| formula | space group | case | functional | remark | electron effective mass [m_0] | measured |
|---|---|---|---|---|---|---|
| ordered Si0.5Sn0.5 | F-43m, no. 216 | under biaxial strain of -0.75% in the (111) plane | PBEsol+SOC | - | 0.13 | - |
| Ir2SbAsS2 | P2_1, no. 4 | under +2.25% shear between [100] and [010] | GGA-PBEsol | - | 0.60 | - |
| CsGaBr6 | P1, no. 1 | - | WC | doubtful | 2.34 | - |
| rock-salt BaO | Fm-3m | +3% shear strain between [001] and [110] | GLLB-SC | doubtful | 0.52 | unstrained BaO (phase not stated): electron mass = 0.86 m_e (500 to 700 K, polaron, Hall mobility) |
| C6H12Se2 | P-1, no. 2 | 1 GPa | HSE06+D3 | - | 2.25 | - |
| C50H56F4N4O2 | P-1, no. 2 | - | PBEsol+D3(BJ) | - | 1.78 | - |
| BaZrSn2O6 | P4mm, no. 99 | - | PBEsol+U | - | 0.54 | - |
| NbIrSi | F-43m, no. 216 | - | r²SCAN | - | 0.23 | - |
| LiScHf2O6 | R3 | on the lattice of LiScPb2O6 | r²SCAN | - | 1.89 | - |
| PbSnBeSe3 | P2_1/m, no. 11 | - | r²SCAN | - | 0.34 | - |
| Rb2MgCdF6 | Fm-3m | +1% biaxial strain in the (001) plane | HSE06 | - | 0.53 | - |
| ordered Cs0.5Rb0.5CaBi | P4mm, no. 99 | - | HSE06 | - | 0.17 | - |